Simulation summary

Calculations on Te vacancy in BaW2TeO9 (P21) with r2SCAN with HSE06 band edges yield a transition level ε(0/+) measured from the VBM of 1.29 eV, a transition level ε(0/+) measured down from the CBM of 3.32 eV, a transition level ε(2-/0) measured from the VBM of 2.08 eV, a transition level ε(2-/0) measured down from the CBM of 2.53 eV, a transition level ε(4-/2-) measured from the VBM of 2.37 eV and a transition level ε(4-/2-) measured down from the CBM of 2.25 eV. With r2SCAN with HSE06 band edges, we obtain for the oxygen vacancy in hexagonal BaAl(BO$_{3}$)F$_{2}$ (P$\bar{6}$2c, hexagonal) (remark: further charges may be stable) a transition level ε(0/2+) measured from the VBM of 3.90 eV, a transition level ε(0/2+) measured down from the CBM of 4.41 eV, a transition level ε(-/0) measured from the VBM of 7.51 eV, a transition level ε(-/0) measured down from the CBM of 0.79 eV, a transition level ε(2-/-) measured from the VBM of 7.86 eV and a transition level ε(2-/-) measured down from the CBM of 0.44 eV. Calculations on sulfur replacing oxygen in cubic In$_{2}$O$_{3}$ with PBE0 yield a transition level ε(0/2+) measured from the VBM of 1.92 eV. With DFT (r2SCAN), we obtain for Sr on Hf's site next to W on Hf's site in HfZrO4 (Pc) (an ordered alloy) (remark: some electrons of Sr_Hf–W_Hf(-5) may be the host's own; Sr_Hf–W_Hf(-5) may not be converged) a transition level ε(5-/3-) measured from the VBM of 4.28 eV. Calculations on a native lithium interstitial in tetragonal LiTlS (P4/nmm, tetragonal) with r2SCAN+rVV10 with HSE06 band edges yield a transition level ε(0/+) measured from the VBM of 1.51 eV and a transition level ε(0/+) measured down from the CBM of 0.00 eV. With hybrid DFT (HSE06), we obtain for Si on N's site in Al5C3N (P63/mmc) (remark: further charges may be stable) a transition level ε(2+/3+) measured from the VBM of 0.79 eV, a transition level ε(2+/3+) measured down from the CBM of 1.53 eV, a transition level ε(+/2+) measured from the VBM of 0.83 eV, a transition level ε(+/2+) measured down from the CBM of 1.48 eV, a transition level ε(-/+) measured from the VBM of 1.92 eV and a transition level ε(-/+) measured down from the CBM of 0.39 eV. With hybrid DFT (HSE06), we obtain for aluminum replacing zinc in monoclinic AgZnPO$_{4}$ (P2$_{1}$/c, monoclinic) (remark: further charges may be stable) a transition level ε(0/+) measured from the VBM of 3.45 eV and a transition level ε(0/+) measured down from the CBM of 0.14 eV. Calculations on nitrogen replacing sulfur in monoclinic Sr$_{5}$SeS$_{4}$ (C2/m, monoclinic) (4i Wyckoff site with reduced coordinates (0.2, 0, 0.3)) with hybrid DFT (HSE06) (remark: further charges may be stable) yield a transition level ε(0/2+) measured from the VBM of 0.80 eV, a transition level ε(0/2+) measured down from the CBM of 2.49 eV, a transition level ε(-/0) measured from the VBM of 1.73 eV and a transition level ε(-/0) measured down from the CBM of 1.56 eV.